With r2SCAN+rVV10, we obtain for AlGeS (R-3m) (at 300 K) a median MFP of heat-carrying phonons of 86 nm, a median group speed of heat-conducting phonon modes of 2.9 km/s and a median lifetime of heat-carrying phonons of 32 ps.
Calculations on Cs$_2$LiLaB$_2$O$_6$ (No. 57) with r²SCAN yield a √⟨u²⟩ per Cartesian component for Cs at 0 K of 0.047 Å, a √⟨u²⟩ per Cartesian component for Li at 0 K of 0.080 Å, a √⟨u²⟩ per Cartesian component for La at 0 K of 0.035 Å, a √⟨u²⟩ per Cartesian component for B at 0 K of 0.056 Å and a √⟨u²⟩ per Cartesian component for O at 0 K of 0.067 Å.
With r²SCAN, we obtain for Ge$_2$SiS$_6$ (No. 72) (remark: has imaginary modes; without LO-TO splitting) a highest-frequency Γ mode without LO–TO splitting of 599 cm-1.
Calculations on MoCa$_3$N$_3$ (No. 63) with r²SCAN yield a mean Ca on-site force constant of 110 N/m, a mean Mo on-site force constant of 400 N/m and a mean N on-site force constant of 167 N/m.